Q: What does r²SCAN+rVV10 with HSE06 band edges give for a Se-site vacancy (V<sub>Se</sub>) in In<sub>2</sub>Se<sub>3</sub>TeZn [P1] (1a site (0.65, 0.62, 0.75), most favorable growth conditions for the defect) (remark: further charges may be stable)?
A: The formation energy (E<sub>F</sub> = E<sub>g</sub>/2) is 1.45 eV.